Simulation summary

isolated neutral F–La atom pair, lowest electronic state found, relative to the separated-atom limit | scalar-relativistic MP2 (remark: not checked against measurements) | interatomic potential energy U(r) at r = 0.6 Å 551.1 eV | interatomic potential energy U(r) at r = 0.7 Å 336.7 eV | interatomic potential energy U(r) at r = 0.8 Å 200.6 eV | interatomic potential energy U(r) at r = 0.9 Å 116.9 eV | interatomic potential energy U(r) at r = 1 Å 67.40 eV | interatomic potential energy U(r) at r = 1.1 Å 38.25 eV